DFT results

MnMg3Te4 [P-4m2, #115] was studied in r2SCAN+rVV10, where its mean phonon frequency (Mg) equals 229 cm-1, its mean phonon frequency (Mn) equals 154 cm-1 and its mean phonon frequency (Te) equals 94 cm-1.

Fe2CsS3 [Cmcm, #63] was studied in r2SCAN+rVV10, where its rms displacement along one axis at 0 K (Cs) equals 0.048 Å, its rms displacement along one axis at 0 K (Fe) equals 0.047 Å and its rms displacement along one axis at 0 K (S) equals 0.057 Å.

PdLi2P2O7 [Imma, #74] (T = 300 K) was studied in r2SCAN, where its lattice thermal conductivity within one 100 nm grain (a) equals 3.4 W/(m K), its lattice thermal conductivity within one 100 nm grain (b) equals 5.1 W/(m K) and its lattice thermal conductivity within one 100 nm grain (c) equals 2.3 W/(m K).

Within r2SCAN+rVV10, CH5FO4PSc [P2_12_12_1, #19] is found to have a rms displacement along one axis at 0 K (Sc) of 0.043 Å, a rms displacement along one axis at 0 K (H) of 0.153 Å, a rms displacement along one axis at 0 K (C) of 0.076 Å, a rms displacement along one axis at 0 K (P) of 0.046 Å, a rms displacement along one axis at 0 K (O) of 0.069 Å and a rms displacement along one axis at 0 K (F) of 0.066 Å.

Nd2NCl3 [Pbcn, #60] was studied in HSE06, where its electronic permittivity equals 3.88, its refractive index equals 1.97, its birefringence equals 0.103, its reflectance below the gap equals 0.107 and its electronic polarisability equals 17.0 Å³ per formula unit.

Within r2SCAN, WLa2O6 [P2_12_12_1, #19] is found to have a powder d of 0.07 pm/V, a largest d with pump and harmonic polarised alike of 0.09 pm/V and a Miller ratio of 0.002 pm/V.

Within r2SCAN+SOC, n-type conduction in ordered Sr0.5Ca0.5MgSn [P3m1, #156] (remark: The undoped crystal's own electrons and holes change the coefficient by 10 μV/K or more up to 10²⁰ per cm³ at 300 K, up to 10²⁰ at 600 K and up to 10²⁰ at 900 K, and the second set's often at heavier doping and lower temperature too. Those values hang on the overlap, and on giving electrons and holes the same relaxation time. r2SCAN can close a real gap. HSE06 gives these bands no gap) is found to have a Seebeck coefficient at 900 K (doping 1e+18 per cm³) of -51 μV/K, a Seebeck coefficient at 900 K (doping 1e+19 per cm³) of -52 μV/K, a Seebeck coefficient at 900 K (doping 1e+20 per cm³) of -60 μV/K and a Seebeck coefficient at 900 K (doping 1e+21 per cm³) of -63 μV/K.

Al2BiSe4 [P4/nnc, #126] was studied in r2SCAN+SOC, where its undoped conductivity over relaxation time (900 K) equals 0.00013 ×10¹⁸ per Ω m s.

Within r2SCAN+U, Mn6SbO12 [R-3] (at 600 K) is found to have a frequency below which heat is carried in 100 nm grains (50%) of 66 cm-1 and a frequency below which heat is carried in 100 nm grains (90%) of 231 cm-1.

Ta2ZnO6 [P321, #150] was studied in r2SCAN (remark: signs depend on the cell's orientation), where its ions' part of the Pockels coefficient (r41) equals 0.96 pm/V and its ions' part of the Pockels coefficient (r11) equals 0.84 pm/V.

elpasolite GaNaRb2F6 was studied in r2SCAN, where its mean on site force constant (Rb) equals 47 N/m, its mean on site force constant (Na) equals 62 N/m, its mean on site force constant (Ga) equals 371 N/m and its mean on site force constant (F) equals 105 N/m.

Sn2TlCl5 [I4/mcm, #140] was studied in r2SCAN+rVV10, where its rms displacement along one axis at 298 K (Tl) equals 0.186 Å, its rms displacement along one axis at 298 K (Sn) equals 0.185 Å and its rms displacement along one axis at 298 K (Cl) equals 0.159 Å.

GaY2P [Cmcm, #63] was studied in r2SCAN, where its plasma energy (a) equals 3.6 eV, its plasma energy (b) equals 1.1 eV and its plasma energy (c) equals 3.5 eV.

Within r2SCAN, ZnTi2O10P2 [Fdd2, #43] (remark: without LO-TO splitting) is found to have a top optical phonon of 1200 cm-1.

Within r2SCAN, Al2ErGe2 [P-3m1, #164] is found to have a highest phonon energy of 40 meV.

Within r2SCAN, NbInBa4O8 [Cmmm, #65] (T = 300 K) is found to have a lattice thermal conductivity (a) of 3.3 W/(m K), a lattice thermal conductivity (b) of 2.7 W/(m K) and a lattice thermal conductivity (c) of 3.1 W/(m K).